At the r²SCAN level, Er2ZrS5 (erbium zirconium sulfide) (space group Pnma) shows an average Bader volume of Er of 14.6 Å^3, an average Bader volume of Zr of 12.2 Å^3 and an average Bader volume of S of 23.7 Å^3. According to r2SCAN+rVV10, Rb2PdI2Br2 (space group Pmm2) has an average Bader volume of Rb of 28.4 Å^3, an average Bader volume of Pd of 25.4 Å^3, an average Bader volume of I of 48.5 Å^3 and an average Bader volume of Br of 39.1 Å^3. At the r²SCAN level, Rh2GaAl8 intermetallic (space group C2/m) shows an average Bader volume of Rh of 33.0 Å^3, an average Bader volume of Ga of 22.4 Å^3 and an average Bader volume of Al of 9.8 Å^3. At the r²SCAN level, NiPt9Zn2 (space group P4/mmm) shows an average Bader volume of Ni of 9.9 Å^3, an average Bader volume of Pt of 16.2 Å^3 and an average Bader volume of Zn of 9.7 Å^3. According to r²SCAN, Dy2Fe3Si5 (dysprosium iron silicide) (space group P4/mnc) has an average Bader volume of Dy of 15.1 Å^3, an average Bader volume of Fe of 12.7 Å^3 and an average Bader volume of Si of 15.4 Å^3. According to r²SCAN, YNbRu2 intermetallic (space group Fm-3m) has an average Bader volume of Y of 12.7 Å^3, an average Bader volume of Nb of 15.0 Å^3 and an average Bader volume of Ru of 20.8 Å^3. According to r²SCAN, ErMn2 (space group Cmcm) has an average Bader volume of Er of 17.8 Å^3 and an average Bader volume of Mn of 20.3 Å^3. At the r²SCAN level, Hf2Ni9Ga intermetallic (space group P4/mmm) shows an average Bader volume of Hf of 11.8 Å^3, an average Bader volume of Ni of 12.2 Å^3 and an average Bader volume of Ga of 11.1 Å^3. At the r²SCAN level, Hf2Co2Zn3 intermetallic (space group C2/m) shows an average Bader volume of Hf of 14.6 Å^3, an average Bader volume of Co of 15.5 Å^3 and an average Bader volume of Zn of 15.1 Å^3. According to r2SCAN+rVV10, Ba2Zn2I (barium zinc iodide) (space group R-3m) has an average Bader volume of Ba of 31.5 Å^3, an average Bader volume of Zn of 28.0 Å^3 and an average Bader volume of I of 53.1 Å^3. According to r²SCAN, Hf2ON2 (space group P1) has an average Bader volume of Hf of 10.7 Å^3, an average Bader volume of O of 12.8 Å^3 and an average Bader volume of N of 14.6 Å^3. According to r²SCAN, NaYTe4O10 (space group P4_2/nbc) has an average Bader volume of Na of 7.8 Å^3, an average Bader volume of Y of 11.8 Å^3, an average Bader volume of Te of 21.0 Å^3 and an average Bader volume of O of 15.5 Å^3. At the r2SCAN+rVV10 level, BaSn2Bi2 intermetallic (space group R-3m) shows an average Bader volume of Ba of 30.6 Å^3, an average Bader volume of Sn of 30.0 Å^3 and an average Bader volume of Bi of 43.7 Å^3. At the r2SCAN+rVV10 level, C19H13ClO (space group Pc) shows an average Bader volume of C of 10.6 Å^3, an average Bader volume of H of 6.4 Å^3, an average Bader volume of O of 16.6 Å^3 and an average Bader volume of Cl of 32.5 Å^3. According to r2SCAN+U+rVV10, FeF2·2H2O (space group C2/m) has an average Bader volume of Fe of 9.6 Å^3, an average Bader volume of O of 16.2 Å^3, an average Bader volume of H of 1.6 Å^3 and an average Bader volume of F of 14.1 Å^3. At the r²SCAN level, LiCaInN2 (lithium calcium indium nitride) (space group P2_1/c) shows an average Bader volume of Li of 3.2 Å^3, an average Bader volume of Ca of 12.1 Å^3, an average Bader volume of In of 16.0 Å^3 and an average Bader volume of N of 18.0 Å^3.